wurtzite AlN [#186], point defect Ca_Al, charge +1, spin 1, about Cs symmetry, nucleus: Al with 4 N at 1.85 to 1.94 Å, 1.94 Å from the atom with the most spin, mean of 2 alike by r²SCAN on HSE06 geometries -> quadrupole coupling constant CQ(²⁷Al) 8.64 MHz, Voronoi atomic spin population ρ -0.003 electrons
α-Al2O3 [R-3c], Cl on O's site next to La on Al's site, charge 0, spin 1/2, about C1 symmetry, nucleus: Al with 6 O at 1.80 to 2.03 Å, 4.9 Å from the atom with the most spin by DD-PBE0 on HSE06 geometries (remark: this charge is never the stable one) -> quadrupole coupling constant CQ(²⁷Al) -6.26 MHz, Voronoi atomic spin population ρ 0.008 electrons